Task: estimate the r2SCAN result for monoclinic IrK₅O₆ in C2/m, no. 12.
Answer: field gradient Vzz (Ir) -21.3 ×10²¹ V/m², field gradient's asymmetry (Ir) 0.17, quadrupole coupling size (Ir) 420 MHz and highest NQR line (Ir) 211 MHz

Q: What does r2SCAN + spin-orbit coupling give for tetragonal CoSrLi₂O₄ in I-42m, no. 121?
A: The orbital moments (spins along c, Co) is 0.038 μB and the orbital moments (spins along a, Co) is 0.038 μB.

Q: What does r2SCAN + spin-orbit coupling give for holes in β-GaS in P63/mmc?
A: The Seebeck coefficient at 900 K (doping 1e+21 per cm³) is 84 μV/K.

Task: estimate the r2SCAN + spin-orbit coupling result for cubic AlZnNiCo in F-43m, no. 216.
Answer: magnetic anisotropy constant 0.14 MJ/m³ and magnetic anisotropy energy 0.041 meV per magnetic atom

Task: estimate the r2SCAN result for tetragonal Zn₃PtRh₂ in P4/mmm, no. 123.
Answer: field gradient Vzz (Pt) -5.28 ×10²¹ V/m² and field gradient's asymmetry (Pt) 0.00

Task: estimate the r2SCAN result for the 193Ir Mössbauer spectrum of RhIrGe4 in C2/c.
Answer: quadrupole splitting (Ir) 0.09 mm/s

Task: estimate the HSE06 + spin-orbit coupling result for conduction-band electrons in monoclinic La₂SrF₈ in Cm, no. 8.
Answer: Seebeck coefficient at 300 K (doping 1e+18 per cm³) -469 μV/K, Seebeck coefficient at 300 K (doping 1e+19 per cm³) -274 μV/K, Seebeck coefficient at 300 K (doping 1e+20 per cm³) -107 μV/K and Seebeck coefficient at 300 K (doping 1e+21 per cm³) -27 μV/K

Task: estimate the r2SCAN + spin-orbit coupling result for rhombohedral Co₈ZrY₃ in R3m, no. 160.
Answer: orbital moments (spins along c, Zr) -0.024 μB and orbital moments (spins along a, Zr) -0.025 μB

Task: estimate the r2SCAN result for HfAu4 in I4/m.
Answer: quadrupole coupling size (Au) 60.0 MHz and highest NQR line (Au) 31.2 MHz

Task: estimate the r2SCAN result for the 197Au Mössbauer spectrum of hexagonal AuCuTa in P-6m2, no. 187.
Answer: quadrupole splitting (Au) 1.48 mm/s, field gradient Vzz (Au) 13.9 ×10²¹ V/m² and field gradient's asymmetry (Au) 0.00

Q: What does r2SCAN with HSE06 band edges give for a V_O center in triclinic MoNdO₄Br in P-1, no. 2 (site 2i at 0.18 0.51 0.46) (remark: 4f levels left out)?
A: The transition level below conduction band (+1/0) is 0.52 eV.

Task: estimate the r2SCAN with HSE06 band edges result for a Mo_Al center in YAG (Al₅Y₃O₁₂) in Ia-3d, no. 230 (site 16a at 0 0 0, in the growth that favours it most) (remark: further charges may be stable).
Answer: formation energy with Fermi level at valence band top (charge 0) 1.09 eV

Task: estimate the r2SCAN + spin-orbit coupling result for hexagonal ZnCo₃Nb₂ in P6₃/mmc, no. 194.
Answer: orbital moments (spins along a, Nb) 0.000 μB

Q: What does r2SCAN give for tetragonal AuZr₄As in P4/mcc, no. 124?
A: The field gradient Vzz (Au) is 11.6 ×10²¹ V/m² and the field gradient's asymmetry (Au) is 0.00.

Task: estimate the r2SCAN + spin-orbit coupling result for conduction-band electrons in monoclinic Bi₂Te₃ in C2/m, no. 12 (remark: The undoped crystal's own electrons and holes change the coefficient by 10 μV/K or more up to 10¹⁹ per cm³ at 300 K, up to 10¹⁹ at 600 K and up to 10²⁰ at 900 K, and the second set's often at heavier doping and lower temperature too. Those values hang on the gap, and on giving electrons and holes the same relaxation time. r2SCAN usually makes a gap too narrow. HSE06 gives these bands a gap of 0.13 eV).
Answer: Seebeck coefficient at 300 K (doping 1e+21 per cm³) -19 μV/K

Q: What does HSE06 + spin-orbit coupling give for holes in SrBi2O6 in P63/mcm?
A: The Seebeck coefficient at 900 K (doping 1e+18 per cm³) is 799 μV/K, the Seebeck coefficient at 900 K (doping 1e+19 per cm³) is 600 μV/K, the Seebeck coefficient at 900 K (doping 1e+20 per cm³) is 403 μV/K and the Seebeck coefficient at 900 K (doping 1e+21 per cm³) is 212 μV/K.